DFT results

| crystal | space group | functional | energy of formation [eV per atom] |
|---|---|---|---|
| MgZr2Mo | P4/mmm | PET-MAD-S 1.6 (machine-learned potential) | -0.03 |